Within rev-vdW-DF2, CHCHCHCCCHO* on Mo(110) (remark: this method missed its lab check) is found to have a formation energy (gas-phase references: CH4, H2O, H2) of 4.18 eV.
Ru(dmbd)(CO)2 adsorbed on Ru(0001) (dmbd: 2,3-dimethylbutadiene) was studied in r²SCAN+rVV10//rev-vdW-DF2 (remark: the same calculation in rev-vdW-DF2 missed its lab check), where its formation energy referenced to solid Ru and gas-phase CH4, H2O and H2 equals 6.97 eV.
Within r²SCAN, interstitial N2 in a-InGaZnO4 (cooling rate 3 K/ps) (site: beside a void, form at q = 0: N2 molecule, metal bonds: none on either N, EC − EF = 0 eV, reference: N2(g)) (remark: a learned potential made the glass; not checked against measurements; without dispersion; one site in one model; includes a lasting rearrangement of the glass) is found to have a charged-state formation energy (q = 0) of 0.67 eV.